Computed values

clean (100) surface of TiN, reaction Mo(MeCp)(CO)2(NO) → O* + C8H7MoNO2* (Mo(MeCp)(CO)2(NO) = dicarbonyl(methylcyclopentadienyl)(nitrosyl)molybdenum) at a full inhibitor layer of aniline (bound by aniline → C6H6N* + ½ H2; 4.5 per nm²), less one molecule per cell,, 1.78 nm² cell, gas at 10 Pa by transition-state theory on r2SCAN+rVV10 (remark: not checked against measurements; from a constrained structure, not a true saddle; the top may be a constrained point on the way into the layer; with estimated vibrations) -> log10 of the reaction probability at 250 °C -5.6